Calculated properties

compound	system	theory	remark	result
gaseous SF3	name: sulfur trifluoride	r2SCAN-D4//ωB97X-D3(BJ)	not checked against measurements	IP_vert 11.08 eV; electron affinity (vertical) 1.80 eV; vertical electron detachment energy of the anion 3.04 eV
isolated neutral Cu–Os diatomic system	most stable electronic state found	scalar-relativistic r2SCAN	-	HOMO energy at 1.4 Å -4.16 eV; HOMO energy at 1.5 Å -4.25 eV; HOMO energy at 1.6 Å -4.12 eV; HOMO energy at 1.8 Å -3.99 eV; HOMO energy at 2 Å -3.94 eV; HOMO energy at 2.2 Å -3.95 eV